gaseous GaMe2(iPr-amd), name: (N,N'-diisopropylacetamidinato)dimethylgallium
functional: PBE0-D3(BJ)//ωB97X-D3(BJ)
remark: not checked against measurements
vertical ionization energy: 7.36 eV
IP_ad: 7.07 eV

gaseous Sb(NEtMe)2(OH), name: bis(ethylmethylamido)(hydroxo)antimony
functional: r2SCAN-D4//ωB97X-D3(BJ)
remark: not checked against measurements
vertical ionization energy: 7.32 eV
IP_ad: 6.83 eV

gaseous Mg(EtCp)(NH2), name: amido(ethylcyclopentadienyl)magnesium
functional: CCSD(T)//ωB97X-D3(BJ)
remark: not checked against measurements
vertical ionization energy: 8.25 eV
IP_ad: 8.04 eV

gaseous Y(iPr-fmd)3, name: tris(N,N'-diisopropylformamidinato)yttrium
functional: B2GP-PLYP-D3(BJ)//ωB97X-D3(BJ)
remark: not checked against measurements
vertical ionization energy: 7.28 eV
IP_ad: 6.89 eV

gaseous ZnEt2(NH3), name: amminediethylzinc
functional: CCSD(T)//ωB97X-D3(BJ)
remark: not checked against measurements
vertical ionization energy: 8.02 eV
IP_ad: 7.26 eV

gaseous Fe(OAc)3, name: tris(acetato)iron
functional: ωB97M-V//ωB97X-D3(BJ)
remark: not checked against measurements
vertical ionization energy: 10.13 eV
IP_ad: 9.37 eV
electron affinity (vertical): 1.97 eV
adiabatic EA: 2.62 eV
VDE of the anion: 3.44 eV

gaseous SiMe2(NHtBu), name: (tert-butylamido)dimethylsilicon
functional: CCSD(T)//ωB97X-D3(BJ)
remark: not checked against measurements
vertical ionization energy: 6.50 eV
IP_ad: 5.42 eV
electron affinity (vertical): 0.31 eV
adiabatic EA: 0.93 eV
VDE of the anion: 1.67 eV

gaseous Ru(NH2)(hfac)(CO)2, name: amidodicarbonyl(hexafluoroacetylacetonato)ruthenium
functional: B2GP-PLYP-D3(BJ)//ωB97X-D3(BJ)
remark: not checked against measurements
vertical ionization energy: 8.89 eV
IP_ad: 8.18 eV
electron affinity (vertical): 1.23 eV
adiabatic EA: 2.08 eV
VDE of the anion: 3.60 eV

gaseous YEt2(NH2), name: amidodiethylyttrium
functional: r2SCAN-D4//ωB97X-D3(BJ)
remark: not checked against measurements
vertical ionization energy: 7.29 eV
adiabatic ionization potential with rearrangement of the cation: 6.74 eV
EA (adiabatic, to the rearranged anion): 0.41 eV
vertical detachment energy of the rearranged anion: 0.78 eV

gaseous Co(EtCp)H, name: (ethylcyclopentadienyl)hydridocobalt
functional: CCSD(T)//ωB97X-D3(BJ)
remark: not checked against measurements
vertical ionization energy: 8.16 eV
adiabatic ionization potential with rearrangement of the cation: 7.30 eV
electron affinity (vertical): 0.96 eV
adiabatic EA: 1.14 eV
VDE of the anion: 1.15 eV

gaseous SbH2(NEt2), name: (diethylamido)dihydridoantimony
functional: B2GP-PLYP-D3(BJ)//ωB97X-D3(BJ)
remark: not checked against measurements
vertical ionization energy: 8.02 eV

gaseous SeCl(OSiMe3), name: chloro(trimethylsiloxo)selenium
functional: r2SCAN-D4//ωB97X-D3(BJ)
remark: not checked against measurements
vertical ionization energy: 8.37 eV
IP_ad: 7.96 eV
electron affinity (vertical): 0.25 eV
adiabatic EA: 1.97 eV
VDE of the anion: 3.26 eV

gaseous VO(OEt)3, name: triethoxooxovanadium
functional: PBE0-D3(BJ)//ωB97X-D3(BJ)
remark: not checked against measurements
vertical ionization energy: 9.37 eV
IP_ad: 9.05 eV
electron affinity (vertical): 0.34 eV
adiabatic EA: 1.41 eV
VDE of the anion: 2.41 eV

gaseous Mg(OiPr)2, name: diisopropoxomagnesium
functional: B2GP-PLYP-D3(BJ)//ωB97X-D3(BJ)
remark: not checked against measurements
vertical ionization energy: 9.14 eV
IP_ad: 8.93 eV
adiabatic EA: 0.40 eV
VDE of the anion: 1.29 eV

gaseous As(OH)(OiPr)2, name: hydroxydiisopropoxyarsine
functional: PBE0-D3(BJ)//ωB97X-D3(BJ)
remark: not checked against measurements
vertical ionization energy: 9.38 eV
IP_ad: 8.69 eV
AEA to a weakly bound anionic complex of fragments: 0.43 eV
vertical detachment energy of the anion (weakly bound fragments): 1.85 eV

gaseous As(NEtMe)2(OH), name: bis(ethylmethylamino)(hydroxy)arsine
functional: ωB97M-V//ωB97X-D3(BJ)
remark: not checked against measurements
vertical ionization energy: 7.97 eV
IP_ad: 7.33 eV